{"formula": "Hf0.75Zr0.25O2 in the antipolar orthorhombic phase, space group Pbca (No. 61)", "case": "stress-free, one quasi-random Hf24Zr8O64 cell", "xc": "r2SCAN+rVV10", "effective coordination number (ECN) of Hf": 6.9, "mean bond length around Hf [angstrom]": 2.135, "effective coordination number (ECN) of Zr": 6.8, "mean bond length around Zr [angstrom]": 2.147, "effective coordination number (ECN) of O": 3.5, "mean bond length around O [angstrom]": 2.136}
{"formula": "4-formula-unit SrTiO3 perovskite supercell with 1 Hf substituted for Ti", "case": "(001) film clamped to the lattice of LaNiO3, space group P4", "xc": "r2SCAN+rVV10", "remark": "not checked against measurements; for one orientation of the dopants", "ECN of Hf": 5.9, "maximum Hf displacement from the ideal position [angstrom]": 0.04, "mean bond distance around Ti [angstrom]": 1.920, "smallest nearest-neighbor distance around Ti [angstrom]": 1.843, "ECN of Ti": 5.6, "maximum Ti displacement from the ideal position [angstrom]": 0.18}
{"formula": "Hf0.5Zr0.5O2 in the antipolar orthorhombic phase, space group Pbca (No. 61)", "case": "clamped to the polar phase's (001) plane at +3% biaxial strain, in its own lowest orientation, one quasi-random Hf16Zr16O64 cell", "xc": "r2SCAN+rVV10", "effective coordination number (ECN) of Hf": 6.8, "mean bond length around Hf [angstrom]": 2.157, "effective coordination number (ECN) of Zr": 6.8, "mean bond length around Zr [angstrom]": 2.169, "effective coordination number (ECN) of O": 3.4, "mean bond length around O [angstrom]": 2.160}
{"formula": "Pca2₁ HfO2", "case": "(011) film at -2% biaxial strain", "xc": "r2SCAN+rVV10", "effective coordination number (ECN) of Hf": 6.8, "mean bond length around Hf [angstrom]": 2.119, "effective coordination number (ECN) of O": 3.4, "mean bond length around O [angstrom]": 2.117}
{"formula": "polar orthorhombic HfO2 (No. 29) with 3.12% of the anions replaced by N and 1.56% of the O sites vacant to balance charge", "case": "(001) film at +2% biaxial strain, Hf32O61N2 cell", "xc": "r2SCAN+rVV10", "effective coordination number (ECN) of Hf": 6.6, "mean bond length around Hf [angstrom]": 2.145, "effective coordination number (ECN) of O": 3.4, "mean bond length around O [angstrom]": 2.145, "effective coordination number (ECN) of N": 3.8, "mean bond length around N [angstrom]": 2.133}
{"formula": "anatase TiO2 with 6 Ti replaced by Hf in a supercell of 8 formula units", "case": "one quasi-random cell, stress-free, space group C2/m", "xc": "r2SCAN+rVV10", "remark": "not checked against measurements", "ECN of Hf": 5.9, "maximum Hf displacement from the ideal position [angstrom]": 0.06, "maximum O displacement from the ideal position [angstrom]": 0.17}
{"formula": "monoclinic (P21/c) Hf0.5Zr0.5O2 with uncompensated vacancies on 1.56% of the O sites", "case": "clamped to the polar phase's (111) plane at 0% biaxial strain, in its own lowest orientation, one quasi-random Hf16Zr16O63 cell", "xc": "r2SCAN+rVV10", "remark": "the monoclinic phase is strongly distorted", "effective coordination number (ECN) of Hf": 6.3, "mean bond length around Hf [angstrom]": 2.118, "effective coordination number (ECN) of Zr": 6.0, "mean bond length around Zr [angstrom]": 2.127, "effective coordination number (ECN) of O": 3.2, "mean bond length around O [angstrom]": 2.126}
{"formula": "8-formula-unit SrTiO3 perovskite supercell with 2 Hf substituted for Ti", "case": "one quasi-random cell, stress-free, space group Cc", "xc": "r2SCAN+rVV10", "remark": "not checked against measurements; functionals give different space groups", "ECN of Hf": 6, "maximum Hf displacement from the ideal position [angstrom]": 0.02, "mean bond distance around Ti [angstrom]": 1.950, "smallest nearest-neighbor distance around Ti [angstrom]": 1.847, "ECN of Ti": 5.7, "maximum Ti displacement from the ideal position [angstrom]": 0.14}
{"formula": "4-formula-unit SrTiO3 perovskite supercell with 1 Hf substituted for Ti", "case": "(001) film at +3% biaxial strain, space group P2", "xc": "r2SCAN+rVV10", "remark": "not checked against measurements; for one orientation of the dopants", "ECN of Hf": 5.9, "maximum Hf displacement from the ideal position [angstrom]": 0.09, "mean bond distance around Ti [angstrom]": 1.936, "smallest nearest-neighbor distance around Ti [angstrom]": 1.848, "ECN of Ti": 5.2, "maximum Ti displacement from the ideal position [angstrom]": 0.23}
{"formula": "rock salt Al0.67Sc0.33N with Ca on 2.08% of the cation sites and Hf on 2.08% of the cation sites", "case": "stress-free, one quasi-random Al30Sc16HfCaN48 cell", "xc": "r2SCAN+rVV10", "effective coordination number (ECN) of Hf": 5.9, "mean bond length around Hf [angstrom]": 2.143, "effective coordination number (ECN) of N": 5.8, "mean bond length around N [angstrom]": 2.108}
{"formula": "polar o-phase (Pca21) HfO2 containing uncompensated O vacancies at a site concentration of 1.56%", "case": "(111) film at +2% biaxial strain, Hf32O63 cell", "xc": "r2SCAN+rVV10", "effective coordination number (ECN) of Hf": 6.6, "mean bond length around Hf [angstrom]": 2.140, "effective coordination number (ECN) of O": 3.4, "mean bond length around O [angstrom]": 2.140}
{"formula": "polar orthorhombic HfO2 (No. 29) with 6.25% of the anions replaced by N and 3.12% of the O sites vacant to balance charge", "case": "stress-free, Hf32O58N4 cell", "xc": "r2SCAN+rVV10", "effective coordination number (ECN) of Hf": 6.6, "mean bond length around Hf [angstrom]": 2.132, "effective coordination number (ECN) of O": 3.4, "mean bond length around O [angstrom]": 2.130, "effective coordination number (ECN) of N": 3.7, "mean bond length around N [angstrom]": 2.159}
{"formula": "polar orthorhombic (Pca21) HfO2 with uncompensated vacancies on 3.12% of the O sites", "case": "(001) film at 0% biaxial strain, Hf32O62 cell", "xc": "r2SCAN+rVV10", "effective coordination number (ECN) of Hf": 6.6, "mean bond length around Hf [angstrom]": 2.129, "effective coordination number (ECN) of O": 3.4, "mean bond length around O [angstrom]": 2.127}
{"formula": "coherent rutile TiO2/HfO2 multilayer with periodic (101) stacking", "case": "2 and 1 cation planes in turn, stress-free, space group P21/c", "xc": "r2SCAN+rVV10", "remark": "not checked against measurements; the rutile cell can't hold a distortion that may lower it", "ECN of Hf": 6, "maximum Hf displacement from the ideal position [angstrom]": 0.00, "maximum O displacement from the ideal position [angstrom]": 0.14}
{"formula": "perovskite SrHfO3 with 1 N for O and 1 F for O in 8 formula units", "case": "lowest arrangement found, stress-free, space group P1", "xc": "r2SCAN+rVV10", "remark": "not checked against measurements", "ECN of Hf": 5.9, "maximum Hf displacement from the ideal position [angstrom]": 0.14, "maximum O displacement from the ideal position [angstrom]": 0.50, "maximum N displacement from the ideal position [angstrom]": 0.44, "maximum F displacement from the ideal position [angstrom]": 0.47}
{"formula": "vacancy-compensated N-doped Hf0.5Zr0.5O2 (monoclinic, P21/c) with 3.12% N on anion sites and 1.56% vacancies on O sites", "case": "clamped to the polar phase's (001) plane at +2% biaxial strain, in its own lowest orientation, one quasi-random Hf16Zr16O61N2 cell", "xc": "r2SCAN+rVV10", "effective coordination number (ECN) of Hf": 6.6, "mean bond length around Hf [angstrom]": 2.124, "effective coordination number (ECN) of Zr": 6.6, "mean bond length around Zr [angstrom]": 2.141, "effective coordination number (ECN) of O": 3.4, "mean bond length around O [angstrom]": 2.134}
{"formula": "anatase TiO2 with 1 Ti replaced by Hf in a supercell of 8 formula units", "case": "(001) film at -2% biaxial strain, space group P-4", "xc": "r2SCAN+rVV10", "remark": "not checked against measurements", "ECN of Hf": 5.9, "maximum Hf displacement from the ideal position [angstrom]": 0.00, "maximum O displacement from the ideal position [angstrom]": 0.18}
{"formula": "monoclinic (P21/c) HfO2 with N on 3.12% of the anion sites and F on 3.12% of the anion sites", "case": "stress-free, Hf32O60N2F2 cell", "xc": "r2SCAN+rVV10", "effective coordination number (ECN) of Hf": 6.7, "mean bond length around Hf [angstrom]": 2.128, "effective coordination number (ECN) of O": 3.4, "mean bond length around O [angstrom]": 2.128, "effective coordination number (ECN) of N": 3.9, "mean bond length around N [angstrom]": 2.120}
{"formula": "non-polar orthorhombic (Pbcn) HfO2 with Se on 6.25% of the anion sites", "case": "stress-free, Hf32O60Se4 cell", "xc": "r2SCAN+rVV10", "effective coordination number (ECN) of Hf": 5.5, "mean bond length around Hf [angstrom]": 2.093, "effective coordination number (ECN) of O": 2.9, "mean bond length around O [angstrom]": 2.091, "effective coordination number (ECN) of Se": 3.9, "mean bond length around Se [angstrom]": 2.630}
{"formula": "perovskite SrHfO3 with 1 Ga and 1 Ta both substituting for Hf per 8 formula units", "case": "lowest arrangement found, stress-free, space group P-1", "xc": "r2SCAN+rVV10", "remark": "not checked against measurements", "ECN of Hf": 6, "maximum Hf displacement from the ideal position [angstrom]": 0.00, "mean bond distance around Ta [angstrom]": 1.987, "smallest nearest-neighbor distance around Ta [angstrom]": 1.974, "ECN of Ta": 6, "maximum Ta displacement from the ideal position [angstrom]": 0.00}
{"formula": "PbHfO3 (perovskite)", "case": "stress-free, space group R3c", "xc": "r2SCAN+rVV10", "remark": "not checked against measurements", "ECN of Hf": 5.9, "maximum Hf displacement from the ideal position [angstrom]": 0.17, "maximum O displacement from the ideal position [angstrom]": 0.27}
{"formula": "perovskite SrHfO3 supercell of 8 formula units with 1 Hf replaced by Ca and 1 O removed", "case": "lowest arrangement found, stress-free, space group P1", "xc": "r2SCAN+rVV10", "remark": "not checked against measurements", "ECN of Hf": 5.8, "maximum Hf displacement from the ideal position [angstrom]": 0.19, "mean bond distance around Ca [angstrom]": 2.198, "smallest nearest-neighbor distance around Ca [angstrom]": 2.171, "ECN of Ca": 5, "maximum Ca displacement from the ideal position [angstrom]": 0.02}